hexagonal Zr2SnN (P6_3/mmc, no. 194), (0001) facet by PET-MAD => MLIP molecular adsorption energy of H2O (MLIP-relaxed structures) -0.71 eV
hexagonal Dy3Co11B4 (P6/mmm, no. 191), (0001) facet by RPBE => energy of nitrogen adsorption with the revised Perdew–Burke–Ernzerhof (RPBE) functional -1.13 eV
V3P (P42/n) by r2SCAN => theoretical density 5.99 g cm⁻³, formation energy with respect to competing phases -82 meV per atom, cohesive energy (E_coh) 5.09 eV atom⁻¹, DOS at the Fermi level 0.64 per eV per atom
monoclinic Ca8Cd7As6Se6 (Pm, no. 6) by r2SCAN => r2SCAN electronic dielectric constant 8.55
TlTaO3 (P4mm) by r²SCAN+rVV10 => shear modulus G 82 GPa, Young's modulus 205 GPa
rhombohedral La2Te2S (R-3m, no. 166) by HSE06+D3 => volume per atom 33 A^3/atom
monoclinic Rb4AsBr3 (P2_1, no. 4), (010) facet by r²SCAN+rVV10 (remark: may be polar) => E_surf 0.2 J/m^2
Mg2SnSiAs4 (I-4) by r²SCAN+rVV10 => theoretical density 4.08 g cm⁻³, formation energy with respect to competing phases 3 meV per atom, cohesive energy (E_coh) 3.42 eV atom⁻¹